DFT results

r2SCAN+rVV10 predicts that the reaction TiCl4 → TiCl3* + Cl* on amorphous HfO2 with 6.7 OH/nm² (surface cell area 1.19 nm²) (remark: one patch of a glass that a learned potential made; other bonds change too) has a dTS(Ti–O) of the bond formed in the reaction of 1.69 Å, a dTS(Cl–Hf) of the bond formed in the reaction of 2.67 Å, a dTS(Ti–Cl) of the bond cleaved in the reaction of 3.15 Å and a lower bound on the saddle-point imaginary frequency of 79 cm-1.